With HSE06, we obtain for a C vacancy near the SiO2/4H-SiC(0001) and (000-1) interfaces (6.4 Å into the 4H-SiC from interface 1, the Si face, (0001), of 4H-SiC against SiO2, at a site bonded to 4 Si) (remark: one site in one model; this method missed its lab check) an optical transition level for charge +1 → 0 above EV of 4H-SiC of 2.29 eV, a structural relaxation energy after vertical charging, q = +1 to q = 0 of 0.68 eV, an optical transition level for charge 0 → +1 above EV of 4H-SiC of 0.90 eV, a structural relaxation energy after vertical charging, q = 0 to q = +1 of 0.72 eV and a configuration-coordinate difference ΔQ between the +1 and 0 charge states of 2.2 amu^½ Å.
Calculations on V_O near the Al2O3/4H-SiC(0001) interface (1.8 Å into the amorphous Al2O3 from interface 2, the C face, (000-1), of 4H-SiC against Al2O3, at a site bonded to 3 Al) with HSE06 (remark: one site in one model; the glass itself may hold the carrier; not converged with the cell's size; this method missed its lab check) yield an optical transition level for charge -1 → -2 above EV of 4H-SiC of 3.55 eV, a structural relaxation energy after vertical charging, q = -1 to q = -2 of 0.65 eV, an optical transition level for charge -2 → -1 above EV of 4H-SiC of 2.13 eV, a structural relaxation energy after vertical charging, q = -2 to q = -1 of 0.78 eV and a configuration-coordinate difference ΔQ between the -1 and -2 charge states of 1.7 amu^½ Å.